Computed values

At the PBE level, HfSi5Ge6 [P3m1] shows a ΔEf of 0.14 eV per atom.

According to PBEsol, RuCu3Al8 [C2] has a ⟨dNN⟩ (Ru site, 10-fold coordination) of 2.542 Å.

According to PBEsol, B11 TiAu (remark: without LO-TO splitting) has an ω_max(Γ) of 290 cm^-1.

According to r²SCAN+D3(BJ), CuC5N3H4S [P2_1] (at 4 GPa) has a calculated energy gap of 1.38 eV.

According to BLYP, Al4NP3 [R3m] has an average electron effective mass of 0.21 m0.

At the PBE level, SrHfSb2Te2 [P4mm] (-2.25% (100) biaxial strain, out-of-plane dimension fixed) shows a calculated energy gap of 0.00 eV.

At the LDA level, LaYSc2O6 [Cm] (+2% (001) biaxial strain, out-of-plane dimension fixed) shows an energy relative to the unstrained structure of 7.964 meV/atom and a half-trace of the in-plane stress tensor (compression negative) of 5.136 GPa.

At the LAK level, NiRh2 [I4/mmm] (on the lattice of NiCu2) shows a DOS within ~0.2 eV of EF of 1.248 states/eV per atom and a mean Fermi speed of 4.517 10⁵ m/s.

At the PBE level, TaSiC2 [P3m1] shows a density of 7.817 g/cm3, an average nearest-neighbor distance of 1.976 Å, a cell parameter a of 3.221 Å, a c lattice constant of 11.02 Å and a ⟨dNN⟩ (Ta site, 4-fold coordination) of 2.078 Å.

According to revPBE+D3(BJ), AuIn [P4/mmm] (+3% uniaxial strain along [001], other dimensions held) has a lowest zone-centre optic mode frequency (negative when imaginary) of 67.98 cm^-1.

At the PET-OMat-S (machine-learned potential) level, hcp elemental cadmium [P6_3/mmc] (at 6 GPa) shows a lowest zone-centre optic mode frequency (negative when imaginary) of 73.52 cm^-1.

According to r2SCAN, InGaScAs3 [I4mm] (remark: doubtful: it includes the strain energy of another functional's geometry) has a ΔEf of -0.53 eV per atom.